Calculated properties

clean (100)-oriented TiN surface, reaction [C5H7O2]* + HfCl4 → Cl* + [C5H7O2]HfCl3* at a full inhibitor layer of acetylacetone (enol) (bound by Hacac → C5H7O2* + ½ H2; 3.4 per nm²), less one molecule per cell,, 1.78 nm² of surface per supercell by optB88-vdW//r2SCAN+rVV10 (remark: not checked against measurements; from a constrained structure, not a true saddle; the top may be a constrained point on the way into the layer) → saddle-point energy relative to the isolated reactants -0.64 eV